Simulation summary

| compound | symmetry | case | method | remark | result |
|---|---|---|---|---|---|
| wurtzite GaN | P63mc | interstitial F next to interstitial F, charge -1, spin 1/2, about Cs symmetry, nucleus: Ga with 4 N at 1.90 to 1.97 Å, 1.9 Å from the atom with the most spin, mean of 2 alike | r2SCAN on HSE06 geometries | the sign means little, as η is near 1 | e²qQ/h for ⁶⁹Ga 20.6 MHz |
| monoclinic Ga2O3 | - | magnesium-on-gallium substitution (MgGa), charge +1, spin 1, on the Ga site with 6 O at a mean 2.00 Å, about C1 symmetry, nucleus: Ga with 4 O at 1.81 to 1.90 Å, 4.58 Å from the atom with the most spin | HSE06 hybrid DFT | - | e²qQ/h for ⁶⁹Ga 31.3 MHz; quadrupolar asymmetry parameter ηQ 0.56; spin-up minus spin-down electron count in the atom's Voronoi cell -0.005 electrons; Ns↑ − Ns↓ in the atom's PAW sphere -0.003 electrons; l = 1 component of the spin population in the atom's PAW sphere -0.006 electrons; d contribution to the site's PAW-sphere spin magnetisation 0.003 electrons |
| InGaZnO4 | P2/m, no. 10 | tin–vacancy defect pair (SnIn–VIn), Ga and Zn ordered in rows, charge -1, spin 1/2, on the In site with 6 O at a mean 2.19 Å and the In site with 6 O at a mean 2.19 Å, about C1 symmetry, nucleus: Ga with 5 O at 1.87 to 2.16 Å, 4.8 Å from the atom with the most spin | PBEsol on HSE06 geometries | - | e²qQ/h for ⁶⁹Ga 7.25 MHz; spin-up minus spin-down electron count in the atom's Voronoi cell 0.000 electrons |